Relaxed structures from a DFT study of the ligand transfer F* + BBr3 → Br* + BFBr2, which hands Br to a top Al atom (originally bonded to 5 F) on α-AlF3(01-12) at its fivefold site

They can include metastable forms and reference structures, such as a clean host or a free molecule. Learned potentials proposed many of the starting structures, and made any amorphous part.

A slab (Al48BBr3F144), relaxed in r2SCAN+rVV10 with the first 56 atoms held:
196
Lattice="13.872 0 0 0.5614 13.8607 0 0 0 25" pbc="T T F"
F 6.68 0.451 6
F 13.616 0.451 6.001
F 3.353 3.916 6
F 10.285 3.914 6.001
F 6.958 7.379 6.001
F 13.898 7.383 6
F 3.633 10.847 6
F 10.57 10.849 6
F 1.965 0.369 7.363
F 8.901 0.369 7.363
F 3.991 1.794 7.396
F 10.927 1.794 7.397
F 5.574 3.834 7.363
F 12.509 3.834 7.362
F 0.663 5.26 7.395
F 7.6 5.259 7.396
F 2.246 7.3 7.363
F 9.181 7.299 7.362
F 4.272 8.725 7.396
F 11.207 8.725 7.395
F 5.854 10.765 7.363
F 12.791 10.765 7.363
F 0.944 12.19 7.396
F 7.88 12.19 7.396
Al 0.153 0.141 7.579
Al 7.089 0.141 7.579
Al 3.762 3.606 7.579
Al 10.697 3.606 7.58
Al 0.434 7.072 7.579
Al 7.37 7.071 7.579
Al 4.042 10.536 7.579
Al 10.978 10.537 7.579
Al 3.605 0.18 7.966
Al 10.541 0.18 7.967
Al 0.277 3.646 7.966
Al 7.214 3.645 7.967
Al 3.886 7.111 7.966
Al 10.822 7.111 7.965
Al 0.559 10.576 7.966
Al 7.494 10.576 7.966
F 6.93 1.913 8.076
F 13.866 1.913 8.076
F 2.002 3.298 8.083
F 8.938 3.297 8.086
F 3.603 5.378 8.076
F 10.539 5.378 8.075
F 5.611 6.763 8.085
F 12.546 6.763 8.082
F 7.211 8.843 8.075
F 14.147 8.843 8.077
F 2.283 10.227 8.084
F 9.219 10.228 8.083
F 3.883 12.308 8.076
F 10.819 12.308 8.077
F 5.891 13.693 8.084
F 12.827 13.693 8.084
F 4.142 3.342 9.424
F 11.076 3.331 9.419
F 0.818 6.798 9.42
F 7.743 6.809 9.431
F 4.417 10.271 9.42
F 1.091 13.734 9.423
F 8.027 13.742 9.422
F 11.336 10.285 9.462
F 3.288 0.607 9.614
F 10.231 0.585 9.622
F 6.902 4.07 9.616
F 13.836 4.072 9.613
F 3.588 7.531 9.62
F 10.501 7.545 9.603
F 7.195 11.003 9.612
F 14.118 10.998 9.615
F 5.45 0.609 10.874
F 12.389 0.592 10.878
F 0.664 2.014 10.877
F 7.605 2.022 10.88
F 2.132 4.066 10.874
F 9.068 4.064 10.88
F 4.286 5.484 10.89
F 11.217 5.471 10.853
F 5.748 7.536 10.914
F 12.679 7.515 10.872
F 0.962 8.938 10.871
F 7.885 8.944 10.894
F 2.406 10.993 10.868
F 9.354 10.994 10.939
F 4.549 12.417 10.881
F 11.488 12.4 10.951
Al 0.267 0.272 11.141
Al 7.203 0.284 11.139
Al 3.884 3.744 11.141
Al 10.818 3.734 11.133
Al 0.565 7.205 11.134
Al 4.154 10.675 11.136
Al 7.498 7.206 11.159
Al 11.102 10.66 11.225
Al 0.42 3.742 11.344
Al 10.961 7.199 11.307
Al 7.626 10.684 11.342
Al 3.739 0.284 11.351
Al 10.675 0.273 11.363
Al 7.353 3.747 11.353
Al 4.033 7.213 11.362
Al 0.697 10.669 11.351
F 3.489 2.049 11.615
F 10.429 2.044 11.611
F 5.6 3.42 11.616
F 12.536 3.422 11.608
F 7.101 5.505 11.615
F 14.043 5.507 11.614
F 2.279 6.879 11.616
F 9.22 6.864 11.598
F 10.714 8.939 11.631
F 3.769 8.974 11.617
F 12.833 10.319 11.61
F 5.868 10.355 11.589
F 14.319 12.434 11.616
F 7.366 12.452 11.598
F 2.547 13.821 11.613
F 9.479 13.826 11.619
F 13.834 0.745 12.877
F 6.887 0.765 12.871
F 3.576 4.214 12.878
F 10.516 4.208 12.875
F 7.256 7.628 12.916
F 14.129 7.678 12.87
F 3.831 11.137 12.869
F 11.334 6.87 13.031
F 7.978 10.428 13.042
F 10.868 11.034 12.988
F 4.12 0.014 13.073
F 11.075 0.035 13.076
F 0.819 3.462 13.06
F 7.747 3.487 13.076
F 4.433 6.949 13.084
F 1.089 10.387 13.069
F 5.974 11.093 14.348
F 2.107 0.638 14.441
F 9.048 0.674 14.406
F 11.23 2.14 14.42
F 4.262 2.153 14.405
F 5.733 4.112 14.43
F 12.676 4.112 14.361
F 0.966 5.601 14.353
F 7.901 5.619 14.44
F 2.423 7.57 14.402
F 11.451 8.974 14.434
F 4.562 9.087 14.443
F 12.951 10.983 14.446
F 1.208 12.536 14.39
F 8.149 12.569 14.383
Al 0.365 0.409 14.526
Al 7.308 0.436 14.517
Al 3.99 3.887 14.526
Al 10.933 3.856 14.518
Al 0.694 7.343 14.511
Al 4.249 10.826 14.519
Al 7.599 7.356 14.605
F 9.375 7.559 14.591
Al 11.148 7.259 14.792
Al 11.204 10.753 14.753
Al 3.88 0.403 14.918
Al 10.807 0.389 14.912
Al 0.559 3.869 14.893
Al 7.5 3.872 14.922
Al 4.178 7.335 14.928
Al 0.827 10.789 14.914
Al 7.724 10.828 14.861
F 12.915 6.987 15.026
F 7.365 9.037 15.019
F 9.474 10.454 15.002
F 5.679 0.106 15.091
F 12.618 0.091 15.113
F 0.238 2.077 15.116
F 7.178 2.078 15.134
F 2.351 3.558 15.092
F 9.308 3.559 15.097
F 3.852 5.529 15.132
F 10.815 5.517 15.134
F 5.966 7.005 15.138
F 2.629 10.478 15.082
F 4.113 12.468 15.14
F 11.032 12.488 15.092
F 0.538 8.967 15.151
F 7.404 11.246 16.44
F 3.61 0.845 16.496
F 10.517 0.828 16.489
F 7.224 4.288 16.506
F 3.852 7.734 16.506
F 0.604 11.234 16.499
F 11.086 7.531 16.578
Br 13.993 4.519 17.072
Br 11.471 10.294 17.239
Br 8.649 8.31 17.731
B 10.626 8.396 17.702
F 11.228 8 18.807

A slab (Al48BBr3F144), relaxed in r2SCAN+rVV10 with the first 56 atoms held:
196
Lattice="13.872 0 0 0.5614 13.8607 0 0 0 25" pbc="T T F"
F 6.68 0.451 6
F 13.616 0.451 6.001
F 3.353 3.916 6
F 10.285 3.914 6.001
F 6.958 7.379 6.001
F 13.898 7.383 6
F 3.633 10.847 6
F 10.57 10.849 6
F 1.965 0.369 7.363
F 8.901 0.369 7.363
F 3.991 1.794 7.396
F 10.927 1.794 7.397
F 5.574 3.834 7.363
F 12.509 3.834 7.362
F 0.663 5.26 7.395
F 7.6 5.259 7.396
F 2.246 7.3 7.363
F 9.181 7.299 7.362
F 4.272 8.725 7.396
F 11.207 8.725 7.395
F 5.854 10.765 7.363
F 12.791 10.765 7.363
F 0.944 12.19 7.396
F 7.88 12.19 7.396
Al 0.153 0.141 7.579
Al 7.089 0.141 7.579
Al 3.762 3.606 7.579
Al 10.697 3.606 7.58
Al 0.434 7.072 7.579
Al 7.37 7.071 7.579
Al 4.042 10.536 7.579
Al 10.978 10.537 7.579
Al 3.605 0.18 7.966
Al 10.541 0.18 7.967
Al 0.277 3.646 7.966
Al 7.214 3.645 7.967
Al 3.886 7.111 7.966
Al 10.822 7.111 7.965
Al 0.559 10.576 7.966
Al 7.494 10.576 7.966
F 6.93 1.913 8.076
F 13.866 1.913 8.076
F 2.002 3.298 8.083
F 8.938 3.297 8.086
F 3.603 5.378 8.076
F 10.539 5.378 8.075
F 5.611 6.763 8.085
F 12.546 6.763 8.082
F 7.211 8.843 8.075
F 14.147 8.843 8.077
F 2.283 10.227 8.084
F 9.219 10.228 8.083
F 3.883 12.308 8.076
F 10.819 12.308 8.077
F 5.891 13.693 8.084
F 12.827 13.693 8.084
F 4.14 3.344 9.427
F 11.078 3.325 9.416
F 0.825 6.798 9.418
F 7.736 6.821 9.45
F 4.411 10.273 9.421
F 1.088 13.734 9.425
F 8.028 13.745 9.419
F 11.338 10.28 9.455
F 3.284 0.609 9.613
F 10.228 0.585 9.621
F 6.902 4.064 9.618
F 13.838 4.071 9.614
F 3.598 7.531 9.623
F 10.499 7.553 9.598
F 7.187 11 9.608
F 14.119 10.995 9.616
F 11.223 5.466 10.836
F 12.688 7.519 10.85
F 5.445 0.617 10.87
F 12.385 0.588 10.882
F 0.66 2.013 10.882
F 7.607 2.023 10.885
F 2.132 4.066 10.88
F 9.07 4.059 10.877
F 4.289 5.485 10.893
F 5.755 7.542 10.945
F 0.966 8.94 10.881
F 7.883 8.944 10.924
F 2.4 10.996 10.875
F 9.352 10.992 10.927
F 4.543 12.42 10.882
F 11.484 12.397 10.939
Al 0.264 0.271 11.142
Al 7.198 0.289 11.136
Al 3.887 3.747 11.144
Al 10.819 3.731 11.127
Al 0.57 7.204 11.132
Al 4.148 10.677 11.138
Al 7.506 7.204 11.201
Al 11.099 10.657 11.21
Al 3.735 0.288 11.35
Al 0.42 3.741 11.346
Al 10.97 7.196 11.29
Al 7.617 10.69 11.33
Al 10.67 0.268 11.362
Al 7.355 3.747 11.359
Al 4.039 7.216 11.368
Al 0.693 10.669 11.358
F 10.432 2.039 11.613
F 3.485 2.051 11.617
F 5.6 3.416 11.621
F 12.536 3.421 11.608
F 7.103 5.497 11.618
F 14.043 5.507 11.614
F 2.282 6.878 11.615
F 9.239 6.854 11.597
F 10.721 8.936 11.63
F 3.763 8.977 11.619
F 12.829 10.319 11.606
F 5.858 10.362 11.587
F 14.315 12.433 11.619
F 7.356 12.46 11.579
F 2.543 13.823 11.614
F 9.473 13.824 11.618
F 13.823 0.735 12.882
F 6.879 0.766 12.87
F 3.579 4.218 12.882
F 10.516 4.204 12.867
F 14.13 7.672 12.87
F 3.816 11.143 12.871
F 11.398 6.863 12.996
F 7.29 7.575 12.966
F 7.959 10.478 13.023
F 10.88 11.042 12.973
F 4.12 0.016 13.072
F 11.06 0.01 13.079
F 0.814 3.457 13.064
F 7.749 3.497 13.086
F 4.428 6.952 13.091
F 1.06 10.4 13.087
F 2.096 0.641 14.414
F 9.039 0.669 14.407
F 11.221 2.124 14.402
F 4.262 2.16 14.401
F 5.737 4.123 14.445
F 12.673 4.095 14.372
F 0.969 5.593 14.357
F 2.426 7.57 14.41
F 4.557 9.104 14.44
F 5.953 11.139 14.362
F 1.193 12.53 14.441
F 8.136 12.583 14.396
Al 0.356 0.407 14.531
Al 7.294 0.448 14.519
Al 10.928 3.84 14.507
Al 3.994 3.896 14.531
F 7.934 5.619 14.502
Al 0.702 7.334 14.509
F 9.428 7.589 14.464
F 11.487 8.975 14.456
Al 4.233 10.837 14.522
F 12.926 10.98 14.511
Al 11.165 7.244 14.737
Al 7.649 7.368 14.709
Al 11.174 10.746 14.726
Al 7.702 10.843 14.837
Al 3.866 0.413 14.91
Al 10.794 0.378 14.91
Al 0.561 3.861 14.896
Al 7.504 3.884 14.94
Al 4.194 7.343 14.929
F 7.323 9.081 14.932
F 9.453 10.435 14.922
Al 0.814 10.777 14.945
F 12.92 6.972 15.027
F 5.665 0.117 15.099
F 12.604 0.088 15.111
F 0.236 2.069 15.127
F 7.174 2.084 15.136
F 9.314 3.545 15.11
F 2.352 3.558 15.093
F 3.851 5.535 15.142
F 10.808 5.512 15.091
F 5.969 7.012 15.144
F 2.617 10.479 15.097
F 4.084 12.48 15.142
F 11.013 12.467 15.122
F 0.53 8.954 15.154
F 7.452 11.209 16.442
F 10.51 0.824 16.487
F 3.574 0.858 16.485
F 7.218 4.255 16.535
F 11.07 7.47 16.549
F 3.864 7.755 16.506
F 0.577 11.177 16.541
Br 13.995 4.506 17.079
Br 8.378 7.767 17.341
Br 11.075 10.188 17.315
B 10.378 8.235 17.583
F 10.757 7.849 18.784

A slab (Al48BrF143), relaxed in r2SCAN+rVV10 with the first 56 atoms held:
192
Lattice="13.872 0 0 0.5614 13.8607 0 0 0 25" pbc="T T F"
F 6.68 0.451 6
F 13.616 0.451 6.001
F 3.353 3.916 6
F 10.285 3.914 6.001
F 6.958 7.379 6.001
F 13.898 7.383 6
F 3.633 10.847 6
F 10.57 10.849 6.001
F 1.965 0.369 7.363
F 8.901 0.369 7.363
F 3.991 1.794 7.396
F 10.927 1.794 7.397
F 5.574 3.834 7.363
F 12.509 3.834 7.362
F 0.663 5.26 7.395
F 7.6 5.259 7.396
F 2.246 7.3 7.363
F 9.181 7.299 7.362
F 4.272 8.725 7.396
F 11.207 8.725 7.395
F 5.854 10.765 7.363
F 12.791 10.765 7.363
F 0.944 12.19 7.396
F 7.88 12.19 7.396
Al 0.153 0.141 7.579
Al 7.089 0.141 7.579
Al 3.762 3.606 7.579
Al 10.697 3.606 7.58
Al 0.434 7.072 7.579
Al 7.37 7.071 7.579
Al 4.042 10.536 7.579
Al 10.978 10.537 7.579
Al 3.605 0.18 7.966
Al 10.541 0.18 7.967
Al 0.277 3.646 7.966
Al 7.214 3.645 7.967
Al 3.886 7.111 7.966
Al 10.822 7.111 7.965
Al 0.559 10.576 7.966
Al 7.494 10.576 7.966
F 6.93 1.913 8.076
F 13.866 1.913 8.076
F 2.002 3.298 8.083
F 8.938 3.297 8.086
F 3.603 5.378 8.076
F 10.539 5.378 8.075
F 5.611 6.763 8.085
F 12.546 6.763 8.082
F 7.211 8.843 8.075
F 14.147 8.843 8.077
F 2.283 10.227 8.084
F 9.219 10.228 8.083
F 3.883 12.308 8.076
F 10.819 12.308 8.077
F 5.891 13.693 8.084
F 12.827 13.693 8.084
F 4.141 3.339 9.423
F 11.075 3.34 9.425
F 0.811 6.805 9.424
F 7.748 6.805 9.424
F 4.42 10.27 9.425
F 11.356 10.27 9.424
F 1.093 13.733 9.423
F 8.029 13.735 9.425
F 3.295 0.602 9.616
F 10.23 0.603 9.617
F 6.903 4.068 9.617
F 13.839 4.068 9.615
F 3.577 7.532 9.617
F 10.512 7.533 9.615
F 7.182 10.998 9.616
F 14.119 10.998 9.616
F 5.458 0.596 10.881
F 12.394 0.596 10.879
F 0.669 2.013 10.879
F 7.605 2.014 10.883
F 2.132 4.061 10.878
F 9.067 4.062 10.882
F 4.279 5.48 10.883
F 11.213 5.48 10.884
F 5.739 7.527 10.883
F 12.675 7.527 10.883
F 0.95 8.945 10.882
F 7.885 8.945 10.883
F 2.411 10.992 10.88
F 9.347 10.992 10.877
F 4.557 12.41 10.886
F 11.494 12.411 10.884
Al 0.274 0.275 11.14
Al 7.21 0.275 11.143
Al 3.883 3.74 11.14
Al 10.819 3.741 11.143
Al 0.556 7.205 11.143
Al 7.491 7.205 11.142
Al 4.163 10.67 11.143
Al 11.098 10.672 11.142
Al 0.418 3.742 11.349
Al 3.745 0.278 11.353
Al 10.681 0.279 11.354
Al 7.354 3.743 11.353
Al 4.026 7.208 11.355
Al 10.961 7.209 11.352
Al 0.698 10.673 11.353
Al 7.634 10.674 11.352
F 3.496 2.042 11.615
F 10.431 2.042 11.616
F 5.601 3.418 11.611
F 12.536 3.418 11.609
F 7.103 5.506 11.616
F 14.04 5.505 11.612
F 2.274 6.883 11.611
F 9.207 6.885 11.61
F 3.776 8.971 11.616
F 10.711 8.973 11.613
F 5.88 10.35 11.612
F 12.816 10.35 11.611
F 7.384 12.437 11.615
F 14.321 12.437 11.615
F 2.552 13.816 11.612
F 9.489 13.815 11.613
F 6.904 0.739 12.88
F 13.839 0.737 12.878
F 3.58 4.206 12.876
F 10.515 4.203 12.882
F 7.187 7.67 12.879
F 14.131 7.673 12.878
F 3.855 11.13 12.881
F 10.788 11.137 12.877
F 4.134 0.005 13.072
F 11.073 0.01 13.073
F 0.81 3.457 13.064
F 7.745 3.467 13.071
F 4.414 6.937 13.076
F 11.343 6.934 13.069
F 1.091 10.404 13.071
F 8.025 10.403 13.07
F 2.118 0.627 14.416
F 9.057 0.628 14.416
F 4.267 2.139 14.41
F 11.208 2.144 14.418
F 5.733 4.089 14.419
F 12.674 4.094 14.392
F 0.937 5.594 14.357
F 7.874 5.604 14.399
F 2.402 7.544 14.435
F 9.337 7.553 14.434
F 4.538 9.068 14.428
F 11.476 9.072 14.399
F 6.007 11.018 14.411
F 12.943 11.022 14.405
F 1.214 12.536 14.425
F 8.152 12.537 14.414
Al 0.376 0.412 14.528
Al 7.314 0.413 14.531
Al 3.991 3.875 14.523
Al 10.926 3.88 14.534
Al 0.66 7.336 14.53
Al 7.594 7.34 14.529
Al 4.263 10.806 14.532
Al 11.201 10.808 14.527
Al 3.884 0.394 14.915
Al 10.82 0.396 14.917
Al 0.557 3.868 14.907
Al 7.498 3.861 14.914
Al 4.167 7.318 14.926
Al 11.104 7.328 14.915
Al 0.831 10.786 14.916
Al 7.771 10.789 14.914
F 5.684 0.093 15.102
F 12.622 0.099 15.104
F 0.253 2.068 15.124
F 7.193 2.059 15.137
F 2.354 3.549 15.076
F 9.296 3.556 15.096
F 3.863 5.515 15.134
F 10.804 5.524 15.137
F 5.967 7.017 15.1
F 12.9 7.022 15.074
F 0.535 8.985 15.124
F 7.468 8.988 15.128
F 2.634 10.494 15.107
F 9.572 10.49 15.101
F 4.145 12.454 15.133
F 11.082 12.455 15.131
F 3.586 0.821 16.492
F 10.523 0.816 16.496
F 7.207 4.291 16.491
F 3.881 7.731 16.507
F 10.828 7.756 16.495
F 0.524 11.199 16.495
F 7.471 11.209 16.492
Br 14.037 4.489 17.095
